With r²SCAN on r²SCAN+rVV10 geometries, we obtain for a C atom (in C7H18NSi, which has no bond to the surface; bonded to 2 H, N and C; one of 2 alike) of reacted trimethyl(pyrrolidino)silane (turned into C7H18NSi (with H from the slab, with no bond to the surface)) on a-SiO2 with OH coverage of 4.1 nm⁻² (adsorbed at an areal density of 0.69/nm²) (remark: one small patch, and a learned potential made the glass; the surface is metastable, as it has a lower form; other products may be lower) a ground-state QTAIM charge of C of 0.23 e, a C Bader charge (core-hole state, incl. hole charge) of -0.78 e, an extra electrons in the adsorbate's Bader volumes with the core hole relative to the ground state (overestimate of charge transfer) of 0.07 and a CLS_max − CLS_min for C 1s over like atoms (initial state) of 0.07 eV.